Within DFT (LDA), NiAs-type CrSb in P63/mmc (at 5 GPa) is found to have a net magnetic moment μ of 1.09 μB per atom.
Within PBE+D3(BJ), I-gold(I) bromide is found to have a lowest Γ-point phonon frequency excluding acoustic modes (imaginary reported as negative) of 13.79 1/cm and a mean electronic dielectric constant ε_∞ of 5.659.
AgBiNb4O12 in P-1 was studied in SevenNet-0 (machine-learned potential), where its K_0 equals 44 GPa.
trigonal selenium ((0001) biaxial strain, ε = -0.8%) was studied in PET-MAD-S 1.6+D3(BJ) (machine-learned potential) (remark: doubtful: it relaxed to a cell whose proportions differ from the given one's by over 8%; without LO-TO splitting), where its ω_max(Γ) equals 218 1/cm. In experiments on unstrained Se (trigonal selenium, P3121), the highest zone-centre phonon is 237 cm⁻¹ (single crystal, A1, Raman).
Within DFT (LDA), LiYZr2O6 in Amm2 is found to have a reciprocal of the direction-averaged inverse hole effective mass of 1.711 m_0.
Within DFT (PBE), Cs2PbSnI6 in P4/mmm is found to have an effective mass of electrons of 0.12 m_0.
tetragonal lead titanate in P4mm (+1.6% biaxial strain parallel to (110), zero out-of-plane strain) was studied in DFT (LDA), where its calculated bandgap energy equals 1.58 eV.
Within AM05, CdHg5Te6 in P31m (remark: doubtful: it includes the strain energy of another functional's geometry) is found to have a heat of formation of -0.21 eV atom⁻¹.
Within DFT (PBEsol), Mg3FeF8 in Cmmm (sheared by +3.6% between the [010] and [100] axes) is found to have a net magnetic moment μ of 0.33 μB per atom.
Within PBE+D3(BJ), LiMg2 in P-3m1 ([11-20] axis strained uniaxially by +0.75%) is found to have a DOS within ~0.2 eV of E_F of 0.430 states/eV per atom.
Within PET-MAD-S 1.6 (machine-learned potential), AlIn3NSb3 in R3m (+2.4% biaxial strain in the (0001) plane) is found to have a strain energy E_s of 9.994 meV atom⁻¹ and a mean in-plane stress σ_∥ (positive = tensile) of 2.375 GPa.
Within r2SCAN+D3(BJ), W2SSe3 in C2/m ((100) biaxial strain, ε = +3%) is found to have a strain energy E_s of 26.69 meV atom⁻¹ and a mean in-plane stress σ_∥ (positive = tensile) of 6.925 GPa.
TiSi5N8 in F-43m was studied in DFT (PBEsol), where its cell volume per atom equals 8.7 Å3/atom.
Within MACE-MPA-0 (machine-learned potential), Sr2RuNbO6 in P4/mmm (-4.5% biaxial strain parallel to (001), zero out-of-plane strain) is found to have a strain energy E_s of 72.68 meV atom⁻¹ and a mean in-plane stress σ_∥ (positive = tensile) of -22.12 GPa.
Cu7Al in R-3m was studied in DFT (PBEsol), where its cell volume per atom equals 11.8 Å3/atom.
lithium niobate in P21/c was studied in DFT (PBEsol), where its minimum first-shell distance around Li equals 1.905 Å and its maximum distance from Li to its first-shell neighbors equals 2.249 Å.
Within DFT (PBE), Al4P3As in Amm2 is found to have a reciprocal of the direction-averaged inverse hole effective mass of 0.315 m_0.
Al2CS in R3m was studied in SevenNet-l3i5+D3(BJ) (machine-learned potential), where its K_0 equals 112 GPa.
Sm2TiAlO6 in P4/mmm was studied in DFT (PBE), where its calculated bandgap energy equals 0.00 eV.
Within DFT (LDA), B2 FeCo in Pm-3m is found to have a DOS within ~0.2 eV of E_F of 0.865 states/eV per atom, a mean Fermi velocity ⟨v_F⟩ of 3.311 10⁵ m/s, a spin polarization near the Fermi level of -63.66 %, a Hill shear modulus of 101.6 GPa, a polycrystalline Young's modulus (Hill) of 268.0 GPa and a second-order elastic constant C11 of 318.8 GPa.
Within DFT (PBE), CuZn2ScSe4 in I-42m ((001) biaxial strain, ε = -2%) (remark: doubtful) is found to have a (001) out-of-plane strain of 2.626 %.
ScGaSi2O7 in C2 was studied in DFT (PBE), where its effective mass of electrons equals 0.61 m_0.
Within DFT (PBEsol), Sn4Ge9Si3 in P3m1 is found to have a DOS within ~0.4 eV of E_F of 0.129 states/eV per atom.
iron monoantimonide in P63/mmc was studied in MACE-MPA-0 (machine-learned potential) (remark: not the ground state), where its cell volume per atom equals 17.7 Å3/atom.